Calculated properties

[LAK + Boltzmann transport with a constant mean free path] YNi4As2 (space group P42/mnm), r2SCAN structure (remark: not checked against measurements): Δρ_⊥/ρ_0 (orbital, averaged over three axes, Bλ = 100 T·nm) = 3.4 %, Δρ_⊥/ρ_0 (orbital, averaged over three axes, Bλ = 1000 T·nm) = 59 %, orbital Δρ_∥/ρ_0 averaged over three axes at Bℓ = 100 T·nm = 1.7 %, orbital Δρ_∥/ρ_0 averaged over three axes at Bℓ = 1000 T·nm = 25 %